Simulation summary

Sr$_{2}$Mg$_{2}$Au (C2/c, monoclinic) by DFT-r2SCAN -> bulk modulus 29 GPa
Sc4Sb3S (Cmmm) by DFT-r2SCAN -> bulk modulus 75 GPa
Nb$_{4}$W$_{3}$Mo$_{2}$ (P$\bar{3}$m1, trigonal) by DFT-r2SCAN -> bulk modulus 243 GPa
Ba$_{2}$Pd$_{8}$P (Amm2, orthorhombic) by DFT-r2SCAN -> bulk modulus 104 GPa